Compound  Symmetry  Theory  Result
LaCeO2Se  P3m1  r²SCAN  net magnetic moment μ 0.2 μB per atom
GaInZnTe2Se2  C2, #5  r²SCAN+rVV10  electric field gradient Vzz at Te -28.5 ×10²¹ V/m²; EFG asymmetry parameter η at the Te site 0.48; electric field gradient Vzz at Se -19.6 ×10²¹ V/m²; EFG asymmetry parameter η at the Se site 0.39
Bi2TeS2  R-3m  r²SCAN+rVV10  bulk modulus K 34 GPa
CaKRb2Cl5  Immm, #71  r²SCAN+rVV10  mean atomic volume 33 A^3/atom
Pr3Os  Pnma  r²SCAN  unscreened free-electron (Drude) plasma energy 2.02 eV; minimum unscreened plasma energy over polarizations 1.80 eV; position of the lowest plasmon resonance 12.20 eV; percentage of solar radiation absorbed by an opaque slab 40 %; luminous transmittance of a 10 nm thick film 19 %; spectral extent of optical hyperbolicity 0.00 eV
YPd2Au6  C2/m  r²SCAN  CIELAB lightness L* 78; a* coordinate in CIELAB color space 2; CIELAB b* (+ yellow, − blue) 4; metric chroma C*ab 5
PbSnTe2  R-3m  r²SCAN+rVV10  electric field gradient Vzz at Pb -0.90 ×10²¹ V/m²; EFG asymmetry parameter η at the Pb site 0.00; electric field gradient Vzz at Sn 0.34 ×10²¹ V/m²; EFG asymmetry parameter η at the Sn site 0.00; electric field gradient Vzz at Te -0.22 ×10²¹ V/m²; EFG asymmetry parameter η at the Te site 0.00
Dy3(SeO3)4F  P63mc  r²SCAN  me* (∥ ab) 21 m_e; effective electron mass in the c direction 5.0 m_e
TaGaPtO6  P4_2nm, #102  r²SCAN  band gap pressure coefficient 11.5 meV/GPa; calculated derivative of the band gap with respect to ln V -2.78 eV; calculated direct-gap volume deformation potential aV -2.37 eV; bulk modulus −V(∂P/∂V) 241 GPa
Fr3SeF7  P4/mbm  r²SCAN  average Fr Bader charge 0.94 e; average Se Bader charge 2.32 e; average F Bader charge -0.73 e
LaCrSnO6  P-31c  HSE06  largest unsigned sphere-projected magnetic moment among chromium sites 0.98 μ_B
CuNiAs  P4/nmm, #129  r²SCAN  E_form -0.1 eV atom⁻¹
C8H14N2O5  Cc  r²SCAN+rVV10 shifted to the HSE06 gap  static refractive index n(0) 1.58; optical dielectric constant 2.51; index of refraction at 589 nm 1.60; birefringence Δn at long wavelengths 0.034; birefringence at 589 nm 0.036; constringence 61
In2AgIrBa  P4/mmm, #123  r²SCAN  volume-normalized absorption cross section of a small nanosphere in water (400–700 nm) 11 μm²/μm³; volume-normalized absorption cross section of a small nanosphere in water (700–1350 nm) 3.7 μm²/μm³
PuCsTe2  R-3m, #166  r²SCAN+rVV10  average Cs Bader charge 0.76 e; average Pu Bader charge 1.63 e; average Te Bader charge -1.19 e
Ho3CeNa4S8  R-3m, #166  r²SCAN  electron effective mass m* 0.68 m_e